{"compound": "Li3VS4", "space_group": "I-42m", "method": "DD-RSH-CAM", "computed Eg [eV]": 3.8}